Calculated properties

When the second saddle point on the aqueous ClO⁻ oxidation pathway of the Ge-Si bond of GeH(SiH₃)₂-SiH₃, a cluster model of SiGe (3 further explicit waters, etchant at 1 mol/L, multistep oxidation; at this point: Ge-O forms, Ge-Si breaks and O-Cl breaks) is calculated with ωB97M-V/SMD//B3LYP-D4, the WBI(Ge–Si_leaving) is 0.78, the IAO-derived charge of the germanium center is -0.16 e, the intrinsic atomic orbital (IAO) charge of the departing silicon is 0.63 e and the Wiberg index of the developing Ge···O bond is 0.10.